formula, space group, case, functional, remark, result
lone Mg adatom on stepped Ir(111) at the B step (triangular microfacet), -, -, transition-state theory on PBEsol with r2SCAN+rVV10's prefactor, "the same calculation in r2SCAN+rVV10 missed its lab check on barriers; only a scale, as the barrier is under 3 kT", on-terrace surface-diffusion hopping rate per path at 250 °C 1.9e+11 s⁻¹; on-terrace surface-diffusion hopping rate per path at 400 °C 3.5e+11 s⁻¹
Y on Mo's site beside a vacancy of Te in free-standing monolayer 2H-MoTe2, -, -, HSE06, -, upper limit of the stable charge-state range 0.00 e; minimum stable charge state -2 e
interstitial H in amorphous In-Si-O with an In/Si atomic ratio of 14/1, -, mean over samples, HISS + transition-state theory with r2SCAN prefactors, "a learned potential made the glass; the activation energy is too high, to judge by measurements on In-Ga-Zn oxides", "log₁₀ D_q (cm² s⁻¹), q = +1, at 100 °C -18.8; log₁₀ D_q (cm² s⁻¹), q = +1, at 200 °C -15.1; log₁₀ D_q (cm² s⁻¹), q = +1, at 300 °C -12.7; log₁₀ D_q (cm² s⁻¹), q = +1, at 400 °C -11.0"
amorphous In-Ga mixed oxide with a molar In-to-Ga ratio of 1:5, -, "O atom (bonded to 3 Ga; 3.50 Å from the defect) at interstitial H (charge -1; as a hydroxyl; nearest metals In at 2.5 Å, Ga at 2.6 Å, Ga at 2.6 Å, In at 3.0 Å and Ga at 3.2 Å)", HSE06 on r2SCAN geometries, "such values missed their lab check; a learned potential made the glass; metals trap two of the electrons, and in HSE06 such forms are almost never as stable as charge +1", ¹⁷O quadrupole coupling constant (C_Q) 5.00 MHz
zinc-blende CdTe, F-43m, Ge on Te's site, r2SCAN+rVV10, this charge state isn't settled, Bader charge of the Ge atom in charge state 0 -0.29 e
the reaction CHCCHCC* → CHCC* + CHC* on Al/Co-terminated CoAl(110) precovered with 6.6 O per nm², -, 0.91 nm² cell, r2SCAN+rVV10//rev-vdW-DF2, "not checked against measurements; the layer rearranges into a higher form than its reference, and a lower one may exist; the energy of spin polarization is rev-vdW-DF2's; the slab's lower magnetic state isn't used", "reaction energy relative to isolated adsorbed species, without coadsorbate interactions -0.48 eV"
trimolybdenum silicide (Mo3Si), Pm-3n, Cu substitutional on Mo, r²SCAN, not checked against measurements, "defect formation energy of dissolved Cu, chemical potentials fixed by bulk Cu and bulk Mo 1.97 eV"
cubic yttrium oxide, Ia-3, "defect pair of an O vacancy and an Al substitutional on Y, charge -1, spin 1/2, on the Y site with 6 O at a mean 2.28 Å, about C1 symmetry, nucleus: Y with 5 O at 2.18 to 2.34 Å, 4.12 Å from the atom with the most spin", HSE06, "hardly checked against measurements for such a metal; the orbital term is left out, and may be large; the isotropic part lacks core polarization", isotropic part of the ⁸⁹Y hyperfine tensor -76.2 MHz; ⁸⁹Y dipolar hyperfine coupling constant T (A∥ = A_iso + 2T) -5.51 MHz